Computed values

DFT (r2SCAN) predicts that Sr4Mo3O10 [I4/mmm, tetragonal] has a volume of 13 Å³/atom. DFT (r2SCAN) predicts that Mn4Ni3Ga [P4/mmm] has a shear modulus of 43 GPa and a Young's modulus of 117 GPa. DFT (r2SCAN) predicts that BaAlSn3 [P3, trigonal] has a net magnetic moment of 0.0 μB/atom. DFT (r2SCAN) gives a Fe7CoRh6(3-2-12) slab [R-3, rhombohedral] a surface energy of 2.2 J/m2.